Formula	Space group	System	Method	Remark	Result	observed
Ba2CoCuO6	P-3m1	-	PBEsol	-	largest atomic spin magnetic moment 0.735 μB	-
alpha-GeTe	R3m	(11-20) surface, 6.3 Å film	PBE	-	IP 5.00 eV	-
MgZnO2	P3m1	Ga on the Zn site (Ga_Zn) (site 2 of 2), 12.5% Ga	LDA	-	theoretical largest gap near E_F 1.398 eV; theoretical E_LUMO − E_HOMO 0.000 eV	Mg0.5Zn0.5O (alloy): band gap 4.5 eV (film, metastable solid solution)
Al2AsSb	R3m	neutral Sb vacancy, 28-atom cell, from the pure elements	PBEsol	-	E_f 2.86 eV	-
InGa2Se2S	Cm	-	r2SCAN+rVV10	-	CBM effective mass 0.14 m_e	-
alpha-PbF2 (001) surface	-	3.9 Å film	RPBE	-	IP 6.62 eV	-
Ga2TeSe	P63mc	atomically thin sheet, 4 layers	PBE+D3(BJ)	doubtful	IP 4.23 eV	-
Mg3Zn2O5	I4/mmm	-	PBEsol	-	V/N 9.5 Å³ per atom	-
TiO2(B)	-	(100) facet, 11.5 Å film	LDA	-	electron affinity 5.00 eV	TiO2 (phase not stated): electron affinity 4.2 eV (approximate, solar cell photoanode)
HfZr2TiO8	Pm	neutral interstitial H (H_i), 24-atom cell, from the pure elements	SevenNet-l3i5 (machine-learned potential)	-	E_f 0.99 eV	-
Li2TaNbO6	R3	-	r²SCAN	-	G_H 79.38 GPa; E_VRH 196.6 GPa; alloy formation enthalpy from the R3c parent compounds LiTaO3 and LiNbO3 1.968 meV per atom; Poisson's ratio from the Hill-averaged bulk and shear moduli 0.238; polycrystalline longitudinal sound velocity 6.183 km s⁻¹; speed of sound (shear waves, polycrystal) 3.624 km s⁻¹	-
Al2AsP	P-4m2	-	PBE	-	V/N 22.5 Å³ per atom	-
Ga3AlP2As2	R3m	neutral antisite Ga on the Al sublattice (Ga_Al), 32-atom cell	PBE	-	theoretical largest gap near E_F 0.911 eV; theoretical E_LUMO − E_HOMO 0.911 eV	-
HfMoAs4	Cm	-	PBEsol	-	ΔE_f -0.52 eV/atom	-
Lu4NiCd	F-43m	neutral missing Lu atom (V_Lu) (next to 3 Ni), 24-atom cell	PBEsol	-	average outward breathing displacement of the defect's nearest neighbours -0.090 Å; maximum host-atom displacement Δr_max 0.158 Å	-
Ga2AlP2As (11-20) surface	P3m1	3.9 Å film	RPBE	doubtful: it includes the strain energy of another functional's geometry	surface energy 0.49 J/m²	-
Ga5P2As3 (100) surface	Imm2	7.9 Å film	HSE06@PBE	-	IP 5.51 eV	-
orthorhombic PtSi (100) surface	-	11.2 Å film	PBEsol	-	electronic density of states near the Fermi level (within about 0.2 eV) 0.270 states/eV per atom	-
Mg4AlSb	R-3m	Li on the Mg site (Li_Mg) (10-fold site), 1 in 16	PBEsol	-	lattice parameter a 4.674 Å; cell length c 23.65 Å; average distance from the impurity site to the 10 nearest atoms 3.073 Å; volumetric strain based on volume per atom -0.541 %	-
hexagonal TiB2	-	neutral missing Ti atom (V_Ti), 24-atom cell	r²SCAN	-	average outward breathing displacement of the defect's nearest neighbours -0.002 Å; maximum host-atom displacement Δr_max 0.013 Å	-
In6N5P	P3m1	Sn on the In site (Sn_In) (site 6 of 6), 5.56% Sn	r²SCAN	-	lattice parameter a 3.643 Å; cell length c 17.89 Å; average distance from the impurity site to the 4 nearest atoms 2.122 Å; volumetric strain based on volume per atom 0.467 %	-
MoTe2	Pa-3	(001) surface, 10.1 Å film	PET-OMat-S (machine-learned potential)	doubtful: the cells may differ in a second way, such as a distortion that only some of them made, so their differences needn't come from the stated change	surface energy 0.13 J/m²	-
Cd2ZnSe3 (100) surface	I-4m2	6.4 Å film	TPSS	-	IP 5.63 eV	-
MgCdCl4	-	sheet	PW91	-	IP 7.93 eV	-
rutile RuO2 (001) surface	-	15.5 Å film	SevenNet-l3i5 (machine-learned potential)	-	surface energy 2.02 J/m²	-
Na3LiI4	Pm-3m	-	r²SCAN	-	ρ 3.767 g/cm3; nearest-neighbor distance averaged over all atoms 3.180 Å; lattice parameter a 6.360 Å; average distance d_avg from Na to the 6 nearest atoms 3.180 Å; average distance d_avg from Li to the 6 nearest atoms 3.180 Å	-
Zn2NCl	R3m	sheet, 1 layer	optB88-vdW	doubtful	IP 4.37 eV	-
LiAg7	Fm-3m	-	PBE	-	electronic density of states near the Fermi level (within about 0.4 eV) 0.281 states/eV per atom	-
AsP (11-20) surface	R3m	12.7 Å film	LDA	-	electron affinity 4.91 eV	-
FeCo2NiB2	Cm	-	PBE	-	magnetic moment per atom 0.64 μB/atom	-
NaReO4	I41/a	(001) surface, 11.5 Å film	optB88-vdW	-	electron affinity 4.82 eV	-
HfSiO4 (100) surface	Pmn21	7.5 Å film	r²SCAN	-	IP 6.45 eV	-